Simulation summary

PdCoFe2 in Cmmm, (001) in-plane biaxial strain of +1.5%; GGA-PBEsol; unit cell dimension a 5.660 Å; unit-cell parameter b 12.99 Å; c 2.680 Å; theoretical density 9.344 g/cm³; mean nearest-neighbour distance 2.445 Å; min. Pd–1NN distance 2.617 Å
BaAu2SiS3Se in P1, P1 order with 50% unlike pairs; HSE06 hybrid DFT; unit cell dimension a 6.353 Å; unit-cell parameter b 6.476 Å; c 6.548 Å; theoretical density 5.901 g/cm³; mean nearest-neighbour distance 2.347 Å